First-principles data

| Compound | Symmetry | Case | Method | Result |
|---|---|---|---|---|
| AlSe | Pnnm | - | DFT (r2SCAN) | volume 26.7 Å³ per atom |
| Pd | Fm-3m | +1.5% biaxial strain in the (111) plane, other dimensions held | HISS | density of states within about 0.2 eV of the Fermi level 1.409 states/eV per atom; mean Fermi velocity 3.833 10⁵ m/s |